With RPBE + transition-state theory with a kT/h prefactor, we obtain for a Si dangling bond backed by two C and one N near the nitrided SiO2/4H-SiC(11-20) interface (0.6 Å into the 4H-SiC from interface 2, total charge 0, reaction: Si-H + H2O → Si-OH + H2) (remark: one path at one site in one model; an end point may not be fully relaxed; not checked against measurements) a log10(kf/s⁻¹) with zero-point energy correction at 125 °C of 9.9, a log10(kf/s⁻¹) with zero-point energy correction at 400 °C of 11.4, a log10 kr (s⁻¹, ZPE-corrected, T = 125 °C) of -19.0 and a log10 kr (s⁻¹, ZPE-corrected, T = 400 °C) of -5.8. Calculations on a Si dangling bond (backed by three O) near the interface of SiO2 on Si(001) (model 2) (2.6 Å into the amorphous SiO2 from interface 1, total charge 0, reaction: Si-H + HF → Si-F + H2) with r²SCAN + transition-state theory with a kT/h prefactor (remark: one path at one site in one model; not checked against measurements) yield a log10(kf/s⁻¹) with zero-point energy correction at 125 °C of -4.7, a log10(kf/s⁻¹) with zero-point energy correction at 400 °C of 2.7, a log10 kr (s⁻¹, ZPE-corrected, T = 125 °C) of -23.0 and a log10 kr (s⁻¹, ZPE-corrected, T = 400 °C) of -8.1.